| Formula | Case | Functional | Remark | Enthalpy change from reactants to products at 298 K [kJ mol⁻¹] | ΔG of reaction at 100 °C and 1 bar [kJ mol⁻¹] | ΔG of reaction at 200 °C and 1 bar [kJ mol⁻¹] | ΔG of reaction at 300 °C and 1 bar [kJ mol⁻¹] | ΔG of reaction at 400 °C and 1 bar [kJ mol⁻¹] |
|---|---|---|---|---|---|---|---|---|
| gas-phase Ir(hfac)(CO)2 + HI ⟶ IrI(CO)2 + Hhfac | Hhfac: hexafluoroacetylacetone (enol), hfac: hexafluoroacetylacetonate | ωB97M-V//ωB97X-D3(BJ) | this method missed its lab check on transition metals' reaction enthalpies | 70.8 | 48.0 | 41.7 | 35.6 | 29.6 |